Calculated properties

amorphous InGaZnO4, O atom (bonded to 2 Ga and 2 Zn; 3.91 Å from the defect) at an O vacancy holding one H (charge +1; as H on metal; the missing O was bonded to 2 Ga and 1 Zn; nearest metals Ga at 1.8 Å, Zn at 2.0 Å, Ga at 2.8 Å, Zn at 3.2 Å and In at 3.3 Å); r2SCAN (remark: such values missed their lab check; a learned potential made the glass; the sign means little, as η is near 1); quadrupole coupling C_Q of ¹⁷O: -1.40 MHz; field-gradient asymmetry η: 0.96
non-crystalline SiO2 carrying 4.1 OH per nm² of surface, C atom (in C3H9O3Si; bonded to 3 H and O; one of 3 alike) of the adsorbed product of the step O-H* + SiPh(OMe)3 → O-Si(OMe)3* + C6H6, adsorbate coverage of 0.69 per nm²; r²SCAN ΔSCF on r²SCAN+rVV10 geometries (remark: not checked against measurements; one small patch, and a learned potential made the glass; the surface is metastable, as it has a lower form; the product may have lower forms); core-level C 1s binding-energy shift (relative to C bonded to 3 H and O in gaseous SiPh(OMe)3): 0.05 eV; initial-state part of the C 1s shift (relative to C bonded to 3 H and O in gaseous SiPh(OMe)3): 0.55 eV; final-state (screening) part of the C 1s shift (relative to C bonded to 3 H and O in gaseous SiPh(OMe)3): -0.50 eV